Simulation summary

At the r2SCAN meta-GGA level, Pd2GeSi (space group P4mm) (remark: doubtful) shows a near-Fermi-level density of states (DOS, window half-width ≈ 0.2 eV) of 0.223 states/eV per atom. According to DFT (PBEsol), ZrS (space group P4/nmm) has a near-Fermi-level density of states (DOS, window half-width ≈ 0.2 eV) of 0.589 states/eV per atom and an average Fermi velocity of 5.718 10⁵ m/s. According to DFT (PBEsol), antiperovskite Ti3InC has a near-Fermi-level density of states (DOS, window half-width ≈ 0.2 eV) of 0.675 states/eV per atom, a Drude plasma energy ħω_p averaged over directions of 2.828 eV and a ρ × λ (directional average) of 16.09 10⁻¹⁶ Ω m². At the r2SCAN meta-GGA level, CoNiSi2 (space group P4/mmm) shows a near-Fermi-level density of states (DOS, window half-width ≈ 0.2 eV) of 0.516 states/eV per atom and an average Fermi velocity of 4.197 10⁵ m/s. At the WC level, Cd3GaN (space group Pm-3m) shows a near-Fermi-level density of states (DOS, window half-width ≈ 0.2 eV) of 0.591 states/eV per atom. According to DFT (PBE), alpha-WP2 has a near-Fermi-level density of states (DOS, window half-width ≈ 0.2 eV) of 0.270 states/eV per atom. At the rev-vdW-DF2 level, WReS4 (space group P-6m2) shows a near-Fermi-level density of states (DOS, window half-width ≈ 0.2 eV) of 0.575 states/eV per atom, a spin polarisation of the electronic states near the Fermi level of 12.03 % and a largest local spin magnetic moment μ_spin of 0.312 μB. At the DFT (PBEsol) level, AuCu3Sn4 (space group P2/m) (remark: doubtful: the k-mesh, or the interpolation on it, may be too coarse) shows a near-Fermi-level density of states (DOS, window half-width ≈ 0.2 eV) of 0.323 states/eV per atom. According to DFT (PBE), W4BS (space group I-4m2) has a near-Fermi-level density of states (DOS, window half-width ≈ 0.2 eV) of 0.629 states/eV per atom. At the r²SCAN+rVV10 level, Ge4O5 (space group I4/m) shows a near-Fermi-level density of states (DOS, window half-width ≈ 0.2 eV) of 0.206 states/eV per atom. According to DFT (PBE), MnFe3 (space group P4/mmm) ((110)-plane biaxial strain: +2%) has a near-Fermi-level density of states (DOS, window half-width ≈ 0.2 eV) of 1.144 states/eV per atom, an average Fermi velocity of 2.550 10⁵ m/s, a spin polarisation of the electronic states near the Fermi level of 49.82 %, a largest local spin magnetic moment μ_spin of 2.170 μB, a strain energy of 6.541 meV atom⁻¹ and an average in-plane stress (σ_xx + σ_yy)/2 (tensile > 0) of 4.772 GPa. At the AM05 level, Fe4C (space group P-43m) (on the lattice of Fe4N) shows a near-Fermi-level density of states (DOS, window half-width ≈ 0.2 eV) of 1.009 states/eV per atom, a spin polarisation of the electronic states near the Fermi level of -62.67 % and a largest local spin magnetic moment μ_spin of 2.105 μB. According to r²SCAN+D3(BJ), ZrBr3 (space group P63/mcm) (remark: doubtful) has a near-Fermi-level density of states (DOS, window half-width ≈ 0.2 eV) of 0.311 states/eV per atom. At the DFT (PBE) level, ZrTi3N4 (space group R-3m) (ε_biax = +3% in the (0001) plane, all other strains zero) shows a near-Fermi-level density of states (DOS, window half-width ≈ 0.2 eV) of 0.449 states/eV per atom, a strain energy of 32.60 meV atom⁻¹ and an average in-plane stress (σ_xx + σ_yy)/2 (tensile > 0) of 16.08 GPa. According to r2SCAN meta-GGA, WC (space group P63mc) ((0001)-plane biaxial strain: -2%) has a near-Fermi-level density of states (DOS, window half-width ≈ 0.2 eV) of 0.394 states/eV per atom, a strain energy of 7.590 meV atom⁻¹ and an average in-plane stress (σ_xx + σ_yy)/2 (tensile > 0) of -4.957 GPa. At the DFT-LDA level, CeRu2Si2 (space group I4/mmm) shows a near-Fermi-level density of states (DOS, window half-width ≈ 0.2 eV) of 1.222 states/eV per atom and a largest local spin magnetic moment μ_spin of 0.000 μB. According to DFT (PBEsol), SrMnSi (space group P4/nmm) (using the CaMnSi cell parameters) has a near-Fermi-level density of states (DOS, window half-width ≈ 0.2 eV) of 0.915 states/eV per atom, a spin polarisation of the electronic states near the Fermi level of -19.15 % and a largest local spin magnetic moment μ_spin of 1.803 μB. At the AM05 level, VNb2CN2 (space group P3m1) shows a near-Fermi-level density of states (DOS, window half-width ≈ 0.2 eV) of 0.551 states/eV per atom. At the DFT-LDA level, TaTiSi2 (space group Cmmm) ((010)-plane biaxial strain: +0.8%) shows a near-Fermi-level density of states (DOS, window half-width ≈ 0.2 eV) of 0.519 states/eV per atom, a strain energy of 2.210 meV atom⁻¹ and an average in-plane stress (σ_xx + σ_yy)/2 (tensile > 0) of 3.051 GPa. According to DFT-LDA, As3Se2S (space group P-3m1) (P = 5 GPa) has a near-Fermi-level density of states (DOS, window half-width ≈ 0.2 eV) of 0.478 states/eV per atom. At the DFT (PBEsol) level, hexagonal close-packed Os (+1% [11-20] uniaxial strain) shows a near-Fermi-level density of states (DOS, window half-width ≈ 0.2 eV) of 0.577 states/eV per atom, an average Fermi velocity of 7.915 10⁵ m/s, a strain energy of 2.715 meV atom⁻¹ and a uniaxial stress (+ tensile, − compressive) of 6.355 GPa. At the rVV10 level, SnPtSe4 (space group P-3m1) ((0001)-plane biaxial strain: +1.5%) shows a near-Fermi-level density of states (DOS, window half-width ≈ 0.2 eV) of 0.218 states/eV per atom, a strain energy of 3.701 meV atom⁻¹ and an average in-plane stress (σ_xx + σ_yy)/2 (tensile > 0) of 1.611 GPa. At the r2SCAN meta-GGA level, MgCuO2 (space group P-6m2) shows a near-Fermi-level density of states (DOS, window half-width ≈ 0.2 eV) of 0.434 states/eV per atom and an average Fermi velocity of 3.006 10⁵ m/s. According to DFT (PBEsol), TaNbN2 (space group P-6m2) ((0001)-plane biaxial strain: +1.5%) has a near-Fermi-level density of states (DOS, window half-width ≈ 0.2 eV) of 0.204 states/eV per atom, an average Fermi velocity of 4.806 10⁵ m/s, a strain energy of 10.98 meV atom⁻¹ and an average in-plane stress (σ_xx + σ_yy)/2 (tensile > 0) of 11.01 GPa.